- single Ta atom on freestanding 1H-MoS$_{2}$ monolayer with one S vacancy in the top S layer: RPBE on r2SCAN+rVV10 geometries (remark: the same calculation in r2SCAN+rVV10 missed its lab check; a lower state that displaces an atom of the sheet isn't counted) binding energy (at its deepest site, against the free atom, positive if bound) 5.28 eV, energy relative to an adatom on the pristine sheet (at its deepest site) -2.97 eV
- (101) surface of α-cristobalite SiO$_{2}$ with a single-silanol density of 4.9 nm⁻², etch step (*O)3SiF + NH3(g) → (*O)2SiF(NH2) + *OH (NH3 breaking the Si-O back bond), 1.63 nm² supercell: r2SCAN+rVV10 (remark: this method missed its lab check on barriers; a higher saddle may lie on the way) activation barrier (from the adsorbed state) 1.78 eV, transition-state energy (relative to the separated reactants) 0.97 eV, reverse barrier 0.72 eV
- Co at the [1$\bar{1}$00](11$\bar{2}$2) STGB in hcp Ru (tilt axis [1$\bar{1}$00], boundary plane (11$\bar{2}$2)), substitutional at the most open Ru site, one solute per 0.95 nm²: DFT (r2SCAN) (remark: this method missed its lab check) segregation energy from a substitutional site in bulk Ru (negative if bound) -0.05 eV
- a-HfO$_{2}$ (6.7 OH/nm²), reaction O-H* + HfCp(OMe)3 → O-Hf(OMe)3* + CpH (HfCp(OMe)3 = (cyclopentadienyl)trimethoxohafnium), 1.19 nm² surface unit cell: ωB97M-V//r2SCAN+rVV10 (remark: not checked against measurements; one patch of a glass that a learned potential made) reaction energy (from the separated reactants to the adsorbed products) -2.16 eV, reaction energy (from the separated reactants to the separated products) -1.64 eV, reaction energy (from the separated reactants to the separated products, with the surface annealed) -1.81 eV, desorption energy of the gaseous product 0.52 eV
- amorphous form of Ga$_{2}$O$_{3}$, Ga atom (bonded to 6 O at 1.89 to 2.17 Å), pristine structure from quench run 2: LAK on r2SCAN geometries (remark: such values missed their lab check; a learned potential made the glass) quadrupole coupling C_Q of ⁷¹Ga -11.9 MHz
- gaseous IrMeCl, name: chloro(methyl)iridium: ωB97M-V without VV10//ωB97X-D3(BJ) (remark: a ground state's spin is unsure) dipole moment 3.07 D
- amorphous form of InGaZnO$_{4}$, O atom (bonded to 2 In, 1 Ga and 1 Zn; 3.43 Å from the defect) at interstitial H (charge -1; as a hydroxyl; nearest metals Zn at 2.4 Å, Ga at 2.7 Å, In at 2.8 Å, In at 2.9 Å and Zn at 3.3 Å): DFT (r2SCAN) (remark: such values missed their lab check; a learned potential made the glass; metals trap two of the electrons, and in HSE06 such forms are almost never as stable as charge +1; includes a lasting rearrangement of the glass) quadrupole coupling C_Q of ¹⁷O 2.28 MHz, field-gradient asymmetry η 0.65
- an isolated pair of neutral Ca and Y atoms, lowest electronic state found: scalar-relativistic r2SCAN energy of the next electron configuration found above the lowest (0.25 Å apart) 0.67 eV, energy of the next electron configuration found above the lowest (0.3 Å apart) 0.04 eV, energy of the next electron configuration found above the lowest (0.35 Å apart) 0.40 eV, energy of the next electron configuration found above the lowest (0.4 Å apart) 0.61 eV, energy of the next electron configuration found above the lowest (0.45 Å apart) 0.49 eV, energy of the next electron configuration found above the lowest (0.5 Å apart) 0.57 eV
- amorphous SiBCN with 8% H (modelled as Si28B24N54C8H10), reaction B-C + NH3 → B-NH2 + H-C of one molecule with one B-C bond, at one 1.72 Å bond picked for a low transition state, with the attacked B bonded to 1 N and 2 C, and the leaving C to 4 B at angles of 87°, 109° and 119° to the bond, in the product: r2SCAN+rVV10 (remark: the glass is a bond-switching model) Bader charge of the attacked B 2.15 e, Bader charge of the leaving C -2.00 e, Bader charge of the molecule's N -1.60 e, Bader charge of the transferred H 0.03 e
- surface-bound CHNH$_{2}$ on silicon-terminated TaSi$_{2}$(10$\bar{1}$2): rev-vdW-DF2 (remark: this method missed its lab check; the surface itself rearranges) formation energy (against CH4(g), NH3(g) and H2(g)) 0.79 eV
- clean C54-TiSi$_{2}$(001), surface Ti atom (bonded to 8 Si, and to Cl of the adsorbate; 0.1 Å above the adsorbate-free surface's top heavy atom) beside intact adsorbed MoO2Cl2, areal coverage of 0.64 per square nanometer: PBEsol ΔSCF on r2SCAN+rVV10 geometries (remark: its lab check passed, but had no case like this; the thin slab distorts; the surface is metastable, as it has a lower form; partly dissociated, with a bond stretched by over 18%; at best metastable, as a reacted form is lower) core-level Ti 2p3/2 binding-energy shift (relative to the substrate's own line) 0.68 eV
- wurtzite Al$_{0.75}$Sc$_{0.25}$N alloyed with Mg at 4.17% of the metal sites and O at 4.17% of the non-metal sites, σ = 0, monodomain, single SQS configuration, Al$_{34}$Sc$_{12}$Mg$_{2}$N$_{46}$O$_{2}$: DFT (PBEsol) (remark: not checked against measurements) elastic constant C11 301 GPa, elastic constant C12 143 GPa, elastic constant C13 127 GPa, elastic constant C33 212 GPa, elastic constant C44 96 GPa
- adsorbed SiF$_{2}$(CH$_{3}$)$_{2}$ on W(110): r2SCAN+rVV10//rev-vdW-DF2 (remark: the same calculation in rev-vdW-DF2 missed its lab check on binding energies) harmonic free energy of adsorption at 10 Pa (200 °C) 0.60 eV, harmonic free energy of adsorption at 10 Pa (300 °C) 0.84 eV, harmonic free energy of adsorption at 10 Pa (400 °C) 1.07 eV
- 4H-silicon carbide, P–Sc complex (P$_{C}$–Sc$_{Si}$), 4H polytype, charge +1, Cs but nearly C3v symmetry, atom: the defect's P, with 3 Si and 1 Sc as neighbours: DFT (r2SCAN) single-atom (Einstein) wavenumber (stiffest axis, with all other atoms held) 460 cm-1, single-atom (Einstein) wavenumber (middle axis, with all other atoms held) 451 cm-1, single-atom (Einstein) wavenumber (softest axis, with all other atoms held) 435 cm-1
- Mo(110)-(2×1)-O (θ = 1/2, 3-fold hollow sites), Cl atom (in Cl4Ta; bonded to Ta, and to 2 Mo of the surface) of reacted TaCl5 (split into Cl4Ta (on Mo and O) and Cl (on Mo)), areal coverage of 0.89 per square nanometer: PBEsol ΔSCF on r2SCAN+rVV10 geometries (remark: not checked against measurements; other products may be lower) core-level Cl 2p3/2 binding-energy shift (relative to Cl bonded to Ta in gaseous TaCl5, the mean over its unlike such atoms, after adding the adsorbate-free surface's work function) -1.77 eV
- diamond cubic silicon (Fd$\bar{3}$m, #227), vacancy–Li complex (V$_{Si}$–Li$_{i}$), charge +1, spin 1, about Cs symmetry, nucleus: Si with 4 Si at 2.36 to 2.38 Å, 6.86 Å from the atom with the most spin: r2SCAN on HSE06 geometries net spin on the atom (in its Voronoi cell) 0.034 electrons